DFT results

| compound | symmetry | functional | volume per atom [Å^3/atom] |
|---|---|---|---|
| MgSnAs2 | R3m | MACE-MPA-0 (machine-learned potential) | 28.7 |